Relaxed structures from a DFT study of the gas-phase insertion TaH3Cp2 + SiH2 → TaH2(SiH3)Cp2

They can include metastable forms and fragments. Learned potentials proposed many of the starting structures.

The reactants' complex (10 C, 15 H, 1 Si and 1 Ta atoms, singlet), relaxed in ωB97X-D3(BJ):
27
pbc="F F F"
Ta 0.016 0.108 -0.138
C -0.977 0.88 1.89
H -0.546 0.642 2.86
C -0.661 2.023 1.1
H 0.075 2.785 1.354
C -1.465 1.994 -0.074
H -1.474 2.746 -0.859
C -2.246 0.811 -0.035
H -2.967 0.498 -0.788
C -1.946 0.124 1.183
H -2.399 -0.807 1.52
C -0.749 -1.511 -1.691
H -1.726 -1.419 -2.162
C -0.466 -2.184 -0.462
H -1.191 -2.697 0.168
C 0.929 -2.096 -0.221
H 1.472 -2.517 0.622
C 1.505 -1.347 -1.287
H 2.556 -1.077 -1.377
C 0.473 -1.014 -2.209
H 0.604 -0.47 -3.143
H 1.573 1.13 -0.169
H 0.955 -0.287 1.264
H 0.373 1.247 -1.42
Si 2.888 1.252 0.853
H 3.222 -0.223 1.032
H 2.171 1.409 2.188
